Ga2SiTe in I-42d was studied in AM05 (remark: doubtful: it includes the strain energy of another functional's geometry), where its formation energy per atom equals -0.12 eV atom⁻¹.
Within optPBE-vdW, Zr substituting for Hf (6-fold site) in hafnium silicide (Hf5Si4) in P4_12_12, No. 92 (1 in every 20 substituted) (remark: doubtful: it includes the strain energy of another functional's geometry) is found to have a ΔE_sub of -0.15 eV.
TaMoRuCoRh4 in Amm2, No. 38 was studied in r2SCAN meta-GGA, where its electronic DOS in a window of about ±0.4 eV centered on the Fermi energy equals 0.689 states/eV per atom and its mixing energy relative to TaMoRuCo5 and TaMoRuRh5 in the Amm2 structure equals 18.78 meV/atom.
Within DFT (PBEsol), Hf3Co8Cu intermetallic in R3m, No. 160 is found to have an a-axis length of 4.737 Å and a length of lattice vector c of 23.23 Å.
Within HSE06 hybrid DFT, Ga substituting for Au in YAuAl intermetallic in Pnma, No. 62 (1 in every 8 substituted) is found to have a ΔE_sub of 0.55 eV.
Within DFT (PBEsol), a (10-11) slab of potassium tin fluoride (KSnF3) in R-3, No. 148 (21.4 Å thick film) is found to have a CBM depth below vacuum of 1.40 eV.
cesium copper arsenide (Cs2CuAs) in Cmcm, No. 63 was studied in r2SCAN meta-GGA, where its average electron effective mass equals 0.43 m_0.
A neutral vacant As site (site 1 of 2) in Sn4As3S in Cmmm, No. 65 (32 atoms/cell) was studied in HSE06 hybrid DFT, where its electronic DOS in a window of about ±0.4 eV centered on the Fermi energy equals 0.313 states/eV per atom.